Relaxed structures from a DFT study of the gas-phase oxidative addition Rh(acac) + SiHCl3 → RhH(SiCl3)(acac); acac: acetylacetonate

They can include metastable forms and fragments. Learned potentials proposed many of the starting structures.

A free molecule (5 C, 3 Cl, 8 H, 2 O, 1 Rh and 1 Si atoms, singlet), relaxed in ωB97X-D3(BJ):
20
pbc="F F F"
Rh 0.865 1.314 0.832
C -2.006 0.31 -2.15
H -2.881 0.709 -1.614
H -2.28 -0.626 -2.653
H -1.712 1.059 -2.901
C -0.873 0.125 -1.17
O -0.53 1.199 -0.572
C -0.302 -1.147 -1.005
H -0.718 -1.959 -1.602
C 0.775 -1.457 -0.156
C 1.312 -2.866 -0.115
H 0.767 -3.544 -0.784
H 1.251 -3.241 0.919
H 2.377 -2.851 -0.394
O 1.372 -0.633 0.61
Cl 0.467 4.558 2.909
Si 0.331 2.575 2.489
Cl 2.219 1.683 2.873
Cl -1.115 1.892 3.742
H 0.681 2.9 0.74

The reactants' complex (5 C, 3 Cl, 8 H, 2 O, 1 Rh and 1 Si atoms, triplet), relaxed in ωB97X-D3(BJ):
20
pbc="F F F"
Rh -0.461 -0.824 1.829
C 2.367 0.485 -1.282
H 3.168 -0.256 -1.139
H 2.237 0.684 -2.353
H 2.683 1.409 -0.774
C 1.104 -0.024 -0.621
O 1.227 -0.306 0.609
C -0.063 -0.149 -1.408
H 0.033 0.141 -2.455
C -1.321 -0.646 -1.02
C -2.41 -0.765 -2.062
H -3.273 -0.16 -1.744
H -2.082 -0.44 -3.058
H -2.745 -1.812 -2.109
O -1.666 -1.027 0.146
Cl -0.475 1.27 5.152
Si 0.31 0.732 3.352
H 1.601 1.377 3.112
Cl 0.84 -1.34 3.81
Cl -1.075 1.652 2.012
